Computed values

C$_{20}$H$_{10}$I$_{8}$O$_{4}$ [P$\bar{1}$, No. 2]; rVV10; formation energy -0.17 eV per atom
Ta$_{2}$Re$_{4}$W [C2/m, No. 12]; MACE-MPA-0 (machine-learned potential); formation energy -0.10 eV per atom
TiV$_{3}$Mn$_{4}$ [Fmmm, No. 69]; r2SCAN (remark: doubtful: it includes the strain energy of another functional's geometry); formation energy -0.15 eV per atom
Ag$_{2}$LiSbS$_{4}$ [I$\bar{4}$2m, No. 121]; HSE06; formation energy -0.43 eV per atom
WPdTe$_{3}$Se [P3m1, No. 156]; LDA; formation energy -0.02 eV per atom
ZrTa$_{3}$Si$_{3}$Ge [Pm, No. 6]; LDA (remark: doubtful: it includes the strain energy of another functional's geometry); formation energy -0.50 eV per atom
Ag$_{2}$CoSiTe$_{4}$ [I$\bar{4}$2m, No. 121]; r2SCAN; formation energy -0.07 eV per atom
FePt3Co8 [P2/m]; r2SCAN (remark: doubtful: it includes the strain energy of another functional's geometry); formation energy -0.12 eV per atom
Cs$_{2}$AgAuS$_{2}$ [P$\bar{6}$m2, No. 187], 50% unlike-species pairs, P$\bar{6}$m2 ordering; r2SCAN (remark: doubtful: it includes the strain energy of another functional's geometry); formation energy -0.75 eV per atom
PbHfN$_{2}$ [P4/nmm, No. 129]; r2SCAN; formation energy -0.94 eV per atom
YTe [P$\bar{6}$m2, No. 187]; RPA@r2SCAN; formation energy -1.52 eV per atom
Mg7Se5Te2 [R3m]; MACE-MPA-0 (machine-learned potential); formation energy -1.14 eV per atom
TiSnSe$_{4}$O$_{12}$ [P$\bar{1}$, No. 2]; LAK (remark: doubtful: it includes the strain energy of another functional's geometry); formation energy -1.49 eV per atom
BaMoCl$_{6}$ [R$\bar{3}$, No. 148]; PBEsol; formation energy -1.50 eV per atom
SrPd3Li2 [P6/mmm]; PBEsol; formation energy -0.48 eV per atom
LaPd$_{4}$Zn [P$\bar{6}$m2, No. 187]; HSE06 (remark: doubtful: it includes the strain energy of another functional's geometry); formation energy -0.79 eV per atom
ordered Zn$_{2}$Si$_{0.5}$Ge$_{0.5}$O$_{4}$ [C2/m, No. 12]; HSE06; formation energy -1.84 eV per atom
RuPt$_{3}$ [Pm$\bar{3}$m, No. 221]; WC; formation energy 0.06 eV per atom
AuCu$_{3}$Sn$_{4}$ [P$\bar{3}$m1, No. 164]; PET-MAD-S 1.6 (machine-learned potential); formation energy -0.02 eV per atom
W2NiPt [Pmmm]; MACE-MPA-0 (machine-learned potential); formation energy -0.07 eV per atom
MgZnPb [P6$_{3}$/mmc, No. 194]; r2SCAN+SOC; formation energy 0.08 eV per atom
Ti$_{5}$In [Cmmm, No. 65]; WC (remark: doubtful: it includes the strain energy of another functional's geometry); formation energy -0.11 eV per atom
Pb$_{4}$CdS$_{3}$Se$_{2}$ [I4/mmm, No. 139]; MACE-MPA-0 (machine-learned potential); formation energy -0.52 eV per atom
HfNi4Li [F-43m]; PBEsol; formation energy -0.36 eV per atom
Ti$_{3}$Co$_{2}$Au$_{3}$ [P$\bar{6}$2m, No. 189]; PBEsol; formation energy -0.47 eV per atom
Hf$_{2}$Mo$_{3}$Fe [R$\bar{3}$m, No. 166]; SevenNet-l3i5 (machine-learned potential); formation energy -0.21 eV per atom
BaPdSe$_{3}$ [P6$_{3}$/mmc, No. 194]; PBEsol; formation energy -0.93 eV per atom
AuInSn [R3m]; PBEsol; formation energy -0.07 eV per atom
Hf$_{2}$ZnNi$_{3}$Al$_{2}$ [P3m1, No. 156]; optPBE-vdW (remark: doubtful: it includes the strain energy of another functional's geometry); formation energy -0.55 eV per atom
C$_{18}$H$_{12}$ClN$_{3}$O$_{3}$ [P$\bar{1}$, No. 2]; r2SCAN+D3(BJ) (remark: doubtful: the cell isn't fully relaxed); formation energy -0.14 eV per atom
Cs$_{2}$SnCl$_{2}$At$_{2}$ [I4/mmm, No. 139]; SCAN; formation energy -1.57 eV per atom
PbHg$_{4}$S$_{3}$Se$_{2}$ [Imm2, No. 44]; r2SCAN+rVV10; formation energy -0.25 eV per atom